Simulation summary

With SOGGA, we obtain for SnTaAsO$_{6}$ (space group P312) a formation enthalpy of -1.87 eV/atom. Calculations on Mg$_{2}$CdHgS$_{2}$Se$_{2}$ (space group Pmm2) ((010) plane strained biaxially by +3%) with PBEsol yield a lowest optical phonon frequency at Γ (imaginary shown as negative) of 29.64 cm⁻¹. Calculations on CdCu4 (space group I4/m) with r2SCAN yield a density of states N(E) averaged over approximately E$_{F}$ ± 0.2 eV of 0.276 states/eV per atom. Calculations on SrLaZn$_{2}$Ga$_{2}$ (space group P-3m1) with PBEsol yield a lowest optical phonon frequency at Γ (imaginary shown as negative) of 74.75 cm⁻¹, an e-ph resistivity at 300 K (I ∥ ab) of 43.04 μΩ·cm, a ρ$_{ph}$(300 K) along c of 74.73 μΩ·cm, an electron-phonon interaction constant lambda of 0.558 and an electron mean free path (EMFP) at 300 K of 5.462 nm.